DFT results

r2SCAN+rVV10 run on Sn(100) on a Ta2C(01−11) (anti-CdI2 type) substrate finished: W_sep = 2.33 J m-2, effective work of adhesion min(W_sep, 2γ_metal) = 1.19 J m-2, Young's contact angle = 0 °, separation between the metal and substrate slabs = 2.46 Å
r2SCAN+rVV10 run on Fm-3m Yb(111) on P-3m1 HfS2(0001) finished: shortest interatomic distance across the interface = 2.72 Å, dipole potential step across the interface = -2.25 eV
dielectric-dependent PBE0 run on a-Hf0.7Nb0.3O2.15/GaN (remark: a learned potential made the glass) finished: calculated insulator bandgap Eg = 5.575 eV
r²SCAN run on Zn3W on amorphous Al2O3 (remark: a learned potential made the glass) finished: workfunction of the detached gate metal = 4.089 eV, work per unit area to separate the interface without relaxation = 0.967 J m-2